Computed values

We ran DFT (LDA) on InAl₂P₂Bi (space group Cm, #8) and found that its lowest zone-center optical phonon frequency (negative if imaginary) is 51.45 cm-1.
When In₄GaP₄As (space group I4̄m2, #119) (at a pressure of 1 GPa) is calculated with DFT-HSE06, the lowest zone-center optical phonon frequency (negative if imaginary) is 50.35 cm-1.
We ran PET-OMAD-S (machine-learned potential) on Li₂LaAlO₄ (space group I4̄2m, #121) and found that its lowest zone-center optical phonon frequency (negative if imaginary) is -128.4 cm-1.
We ran DFT-r2SCAN on NaBr3 (space group P-1) and found that its lowest zone-center optical phonon frequency (negative if imaginary) is 27.11 cm-1.